We ran r2SCAN+rVV10 on Gd on Bi's site in rhombohedral Bi2Se3 (space group R-3m) and found that its nearest-neighbour distance dNN of Gd (neighbour: Se), charge 0 is 2.88 angstrom and its off-center displacement of Gd (charge state 0) is 0.10 angstrom.